{"formula": "KSi", "sg": "I-43m", "xc": "r²SCAN", "formation energy [eV per atom]": 0.03}
{"formula": "Li3SbS4 (lithium thioantimonate)", "sg": "I-43m, no. 217", "xc": "HSE06", "calculated least direct gap [eV]": 3.00}
{"formula": "LiLaIrO5", "sg": "P-1, no. 2", "xc": "a learned potential, which relaxed it where DFT didn't", "volume, as a learned potential alone relaxes it [Å³ per atom]": 11.16, "formation energy, as a learned potential alone relaxes it [eV per atom]": -1.890, "energy above rivals, as a learned potential alone relaxes it [meV per atom]": 133}
{"formula": "ordered Cs0.5Rb0.5At", "sg": "R-3m, no. 166", "xc": "r²SCAN", "calculated band gap [eV]": 3.63}